SevenNet-0 (machine-learned potential) predicts that TaSi in Pnma, orthorhombic (uniaxial strain ε = +0.5% along [001]) has a lowest Γ-point phonon frequency excluding acoustic modes (imaginary reported as negative) of 42.23 cm^-1. PBEsol+DMFT predicts that Fe2Pt3Ni in C2/m, monoclinic has a largest long-lived d-shell local moment in the paramagnetic state of 2.776 μB and a highest instantaneous on-site magnetic moment of the d electrons of 2.947 μB. r2SCAN+SOC gives Ti2GaN MAX phase a mean density of states in a window of roughly ±0.2 eV centred on EF of 0.400 states/eV per atom. LDA predicts that KAlO2 in P-3m1, trigonal has a formation energy per atom of -2.81 eV atom⁻¹. Measurements on KAlO2 (Pbca) find a formation enthalpy of -1141 kJ/mol (298 K). r2SCAN gives YCuZn in C2/m, monoclinic an electron-phonon mass enhancement parameter λ of 0.499 and a mean free path le of conduction electrons at 300 K of 4.428 nm. MACE-MPA-0 (machine-learned potential) gives MgCdZn2Se4 in R3m, rhombohedral a B0 of 48 GPa. PBEsol predicts that MgHf2Pt2 in Immm, orthorhombic has a mean density of states in a window of roughly ±0.2 eV centred on EF of 0.738 states/eV per atom, a G_VRH of 53.81 GPa, a Hill-averaged Young's modulus of 145.1 GPa, a direction-averaged Drude plasma frequency of 4.349 eV, a direction-averaged resistivity scaling figure of merit (ρ0λ) of 13.37 10⁻¹⁶ Ω m² and a Poisson's ratio from the Hill-averaged bulk and shear moduli of 0.348. r2SCAN predicts that TaMo2 in Cmcm, orthorhombic has a V/N of 16.3 Å³/atom.